Al₆PAs₂Sb₃ (space group P3m1) was studied in r2SCAN+D4, where its directionally averaged hole effective mass (harmonic mean) equals 0.281 m_0.
Within DFT-PBEsol, RbMgAuTe₂ (rubidium magnesium gold telluride) (space group Cmme) (remark: doubtful) is found to have a directionally averaged hole effective mass (harmonic mean) of 0.570 m_0.
MgGa₄As₄Se (space group R3m) was studied in PBEsol+D3(BJ), where its directionally averaged hole effective mass (harmonic mean) equals 0.116 m_0.
AgMg2BO4 (space group I-42m) was studied in rVV10, where its directionally averaged hole effective mass (harmonic mean) equals 1.360 m_0.
CsScTe₂ (cesium scandium telluride) (space group P6₃/mmc) was studied in BEEF-vdW, where its directionally averaged hole effective mass (harmonic mean) equals 0.384 m_0, its isotropic shear modulus μ (Hill approximation) equals 16.06 GPa, its Hill-averaged Young's modulus equals 40.17 GPa, its elastic stiffness c11 equals 45.79 GPa and its elastic stiffness c12 equals 16.89 GPa.
Within TASK, In₄GaAs₅ (indium gallium arsenide) (space group I4̄) is found to have a directionally averaged hole effective mass (harmonic mean) of 0.098 m_0.
Within r2SCAN+rVV10, MgTlInSnS₄ (space group I222) is found to have a directionally averaged hole effective mass (harmonic mean) of 0.489 m_0.
YCuOTe (space group P4/nmm) was studied in LDA+U, where its directionally averaged hole effective mass (harmonic mean) equals 0.397 m_0.
Within DFT-PBEsol, Zn₃HgW₂O₈ (zinc mercury tungsten oxide) (space group P1) is found to have a directionally averaged hole effective mass (harmonic mean) of 0.516 m_0, an isotropic shear modulus μ (Hill approximation) of 36.82 GPa, a Hill-averaged Young's modulus of 95.91 GPa, a highest Γ-point phonon frequency of the simulation cell of 892.9 cm-1, a VRH Poisson's ratio of 0.302 and a polycrystalline P-wave velocity of 4.118 km s⁻¹.
Within r2SCAN+D3(BJ), BaSr₄N₂Se₂ (space group C2/m) is found to have a directionally averaged hole effective mass (harmonic mean) of 1.401 m_0.
CsRbZnSe (cesium rubidium zinc selenide) (space group F4̄3m) was studied in WC, where its directionally averaged hole effective mass (harmonic mean) equals 0.880 m_0, its isotropic shear modulus μ (Hill approximation) equals 7.44 GPa, its Hill-averaged Young's modulus equals 20.32 GPa, its polycrystalline transverse sound velocity equals 1.274 km s⁻¹ and its Debye temperature from elastic wave velocities equals 133.4 K.
BaCaZnAs₂ (barium calcium zinc arsenide) (space group Cmc2₁) was studied in WC, where its directionally averaged hole effective mass (harmonic mean) equals 0.231 m_0.